{"formula": "BaMg6Ag3Au", "sg": "P-6m2, #187", "xc": "r²SCAN+D4", "remark": "doubtful: it includes the strain energy of another functional's geometry", "alloy formation enthalpy from the P-6m2 parent compounds BaMg6Ag4 and BaMg6Au4 [meV per atom]": -15.31}
{"formula": "Ga7AlSe6S2", "sg": "P3m1, #156", "case": "V_{Ga}^× (site 4 of 7), 48-site supercell, all Δμ = 0 relative to the elemental phases", "xc": "PET-OMAD-S+D3(BJ) (machine-learned potential)", "formation enthalpy [eV]": 2.44}
{"formula": "Ta2O5", "sg": "Pmmn, #59", "case": "Sn_{Ta}, 12.5% Sn doping", "xc": "DFT-r2SCAN", "remark": "doubtful: the moment doesn't fit the electron count, so bands are partly filled on this k-mesh", "calculated largest eigenvalue gap in the neighborhood of the Fermi level [eV]": 2.576, "calculated energy separation between the highest filled and lowest empty states [eV]": 0.000, "experiment": "undoped Ta2O5 (phase not stated): band gap 4.0 eV (approximate)"}
{"formula": "MnCuGa", "sg": "P63/mmc", "case": "(11-20) surface, 8.2 Å film", "xc": "PBEsol+DMFT", "maximum dynamically screened moment of a d shell in the paramagnetic state [μ_B]": 3.686, "maximum equal-time d-shell moment [μ_B]": 3.800}
{"formula": "Ta4Ga2N", "sg": "Pbam", "case": "(100) surface, 7.2 Å film", "xc": "DFT-PBEsol", "surface energy [J/m²]": 2.63}
{"formula": "NiSe2V2O10", "sg": "P-1, #2", "xc": "DFT-r2SCAN", "lattice parameter a [Å]": 4.856, "b [Å]": 6.299, "lattice parameter c [Å]": 6.534}
{"formula": "AgSbH5F", "sg": "I4mm, #107", "xc": "DFT-PBEsol", "cell volume per atom [A^3/atom]": 13.5}
{"formula": "Ba3Au4", "sg": "Immm, #71", "xc": "DFT-PBEsol", "bulk modulus B0 [GPa]": 40}
{"formula": "Mg8Ag6AlGa", "sg": "I4/mmm, #139", "xc": "AM05", "remark": "doubtful: it includes the strain energy of another functional's geometry", "alloy formation enthalpy from the P4/mmm parent compounds Mg4Ag3Ga and Mg4Ag3Al [meV per atom]": 1.795}
{"formula": "Al2O3", "sg": "Pm, #6", "case": "V_{O}^× (site 3 of 9), cell size N_atoms = 30", "xc": "DD-r²SCANH", "calculated largest eigenvalue gap in the neighborhood of the Fermi level [eV]": 5.849, "calculated energy separation between the highest filled and lowest empty states [eV]": 5.849, "experiment": "undoped Al2O3 (phase not stated): band gap 8.8 eV"}
{"formula": "AuInSn", "sg": "Cm, #8", "xc": "DFT-r2SCAN", "near-Fermi-level density of states (DOS, window half-width ≈ 0.4 eV) [states/eV per atom]": 0.354}
{"formula": "Sr2PdPt3Sb4", "sg": "P-4m2, #115", "case": "Sb_{Sr}^×, 30-site supercell, all Δμ = 0 relative to the elemental phases", "xc": "PET-OMat-S (machine-learned potential)", "formation enthalpy [eV]": 2.78}
{"formula": "SrPtH4", "sg": "Immm, #71", "case": "V_{Pt}^×, 36-site supercell, all Δμ = 0 relative to the elemental phases", "xc": "DFT-HSE06", "remark": "doubtful: it includes the strain energy of another functional's geometry", "formation enthalpy [eV]": 3.65}
{"formula": "Pt4AuSn", "sg": "P21/m", "case": "(001) surface, 6.9 Å film", "xc": "r²SCAN+SOC", "remark": "doubtful: it includes the strain energy of another functional's geometry", "surface energy [J/m²]": 1.07}
{"formula": "MnPt5P", "sg": "P4/mmm, #123", "case": "P_{i}^×, cell size N_atoms = 28", "xc": "DFT-r2SCAN", "greatest distance moved by any host atom [Å]": 0.285}
{"formula": "MoIrAl(100) slab", "sg": "Imma, #74", "case": "film 13.7 angstroms in thickness", "xc": "optB86b-vdW", "near-Fermi-level density of states (DOS, window half-width ≈ 0.2 eV) [states/eV per atom]": 0.651}